Simulation summary

Zr3ON [R3c]
functional: WC
remark: doubtful: it includes the strain energy of another functional's geometry
energy of mixing from Zr3O2 and Zr3N2 in the R-3c structure: -11.07 meV/atom